substitutional Cd at the Σ5(210)[001] symmetric tilt grain boundary in fcc Al, one Cd atom per 0.18 nm² of boundary, pulled along its normal at 0 K with the lateral lattice held, 32-site bicrystal 4.0 Å across at its narrowest with boundaries 15 Å apart by r2SCAN -> mean lateral stress (at the highest normal stress, tension positive) 4.8 GPa, shear stress on the boundary plane (at the highest normal stress) 0.0 GPa